First-principles data

[r²SCAN] orthorhombic AuSrAs₂ (space group Cmcm, #63): Vzz(Au) = -11.7 ×10²¹ V/m², Au quadrupolar asymmetry parameter ηQ = 0.95
[r²SCAN] tetragonal IrLa₂ (space group P4₂/mnm, #136), Mössbauer hyperfine parameters of 193Ir: electric quadrupole splitting at the iridium nucleus = -2.95 mm/s, Vzz(Ir) = -17.6 ×10²¹ V/m², Ir quadrupolar asymmetry parameter ηQ = 0.75